Simulation summary

When CdInAsS [#160] is calculated with MACE-MPA-0 (machine-learned potential), the bulk modulus is 53 GPa.
We ran PBEsol on Zr$_3$TiBi$_2$Sb$_2$ [#156] and found that its bulk modulus is 95 GPa.
We ran PET-OMAD-S (machine-learned potential) on SnPtS$_3$Se [#12] and found that its bulk modulus is 40 GPa.
We ran PET-OMat-S (machine-learned potential) on NbNiCuIn [#216] and found that its bulk modulus is 148 GPa.